Computed values

formula & symmetry & system & method & result & measured \\
\hline
BaMn2F8 & P-1 & - & r2SCAN+rVV10 & theoretical lowest direct bandgap 1.84 eV & - \\
ThLaS3 & #161 & - & r2SCAN+rVV10 & net magnetic moment μ 0.2 μB per atom & - \\
BaTi2As2O & P4/mmm & - & DFT (PBE) & E_f -1.6 eV atom⁻¹ & - \\
MnAgCsO3 & #11 & - & r2SCAN+U & E_f -1.4 eV atom⁻¹ & - \\
MnO3H3 & #9 & - & r2SCAN+U+rVV10 & theoretical bandgap energy 0.5 eV & - \\
Fe2CsS2 & #139 & - & DFT (PBE) & calculated density 5.29 g cm⁻³; energy relative to competing phases 47 meV/atom; cohesive energy per atom 4.01 eV atom⁻¹; D(EF) 0.35 per eV per atom & - \\
Nb3Ra2RbO10 & #123 & - & HSE06 hybrid DFT & net magnetic moment μ 0.0 μB per atom & - \\
Bi2Au3NaRb2 & #11 & - & r2SCAN+rVV10 & bulk elastic modulus 22 GPa & - \\
Ti2TeCl4 & #15 & - & r2SCAN+U+rVV10 & largest atom-resolved magnetic moment 0.80 μB; magnetization 0.00 T; ferromagnetic stabilization energy relative to the lowest competing magnetic order -1 meV per magnetic atom & - \\
Sb2Te3 & I-43d & - & r2SCAN+rVV10 & E_f 0.0 eV atom⁻¹ & Sb2Te3 (rhombohedral, R-3m): formation enthalpy -56.5 kJ/mol (298 K) \\
K6Mg5(CO3)8 & R-3 & - & r2SCAN+rVV10 & calculated density 2.88 g cm⁻³; energy relative to competing phases 34 meV/atom; cohesive energy per atom 5.47 eV atom⁻¹ & - \\
Zn3Rb2S4 & #72 & - & DD-r2SCANH with spin-orbit coupling & DD-r2SCANH minimum direct gap minus fundamental gap 0.00 eV & - \\
MnCoCuF6 & #1 & - & PBE0 & bandgap calculated with the PBE0 hybrid functional 4.06 eV & - \\
BaMnO2 & Cmcm & - & r2SCAN meta-GGA & largest atom-resolved magnetic moment 3.09 μB; magnetization 0.00 T; Fermi-level spin polarization magnitude 0.0 %; ferromagnetic stabilization energy relative to the lowest competing magnetic order -24 meV per magnetic atom & - \\
BPO4 & #218 & gap: G0W0, wavelength: 157, thickness: 500 & r2SCAN meta-GGA & theoretical Kane parameter Ep for the transition across the lowest direct bandgap 0.00 eV & - \\
Ga6Co5Sr & #191 & - & r2SCAN meta-GGA & calculated density 7.14 g cm⁻³; energy relative to competing phases 210 meV/atom; cohesive energy per atom 3.61 eV atom⁻¹; D(EF) 0.39 per eV per atom & - \\
ZnCuCsSe2 & #119 & - & HSE06 hybrid DFT & average volume per atom 26 Å³ per atom & - \\
BiNdSb2 & #59 & - & the learned potential PET-OMat, at its own relaxed structure and not DFT's & V0 (MLIP-relaxed structure) 31.08 Å³ per atom; ML-potential energy of formation for structures optimised with the same potential -0.550 eV atom⁻¹; formation energy with respect to competing phases, with relaxations and energies from the same ML interatomic potential 50 meV/atom & - \\
RhOF & P21/c & - & r2SCAN meta-GGA & r2SCAN high-frequency relative permittivity 10.26 & - \\
MgTe2O5 & #62 & - & HSEsol & theoretical lowest direct bandgap 4.17 eV; calculated density 5.53 g cm⁻³; energy relative to competing phases 35 meV/atom & - \\
Pd4BaGe4 & #87 & - & r2SCAN meta-GGA & calculated density 7.89 g cm⁻³; cohesive energy per atom 4.32 eV atom⁻¹; D(EF) 0.292 per eV per atom & - \\
Eu2(PO4)Cl & R3m & - & r2SCAN+rVV10 & largest atom-resolved magnetic moment 6.77 μB; magnetization 1.31 T; ferromagnetic stabilization energy relative to the lowest competing magnetic order 5 meV per magnetic atom & - \\
WHoC2 & #62 & - & DFT (PBE) & calculated density 11.97 g cm⁻³; energy relative to competing phases 10 meV/atom; D(EF) 0.30 per eV per atom & - \\
Ga2Rh3La & #191 & - & r2SCAN meta-GGA & net magnetic moment μ 0.0 μB per atom & - \\